ZrSnSSe3 (space group P3m1) (1.5 GPa) was studied in HSE, where its calculated direct gap Eg,dir equals 1.617 eV.
Within HSE, GaNbO4 (space group I-4) is found to have a calculated direct gap Eg,dir of 6.553 eV.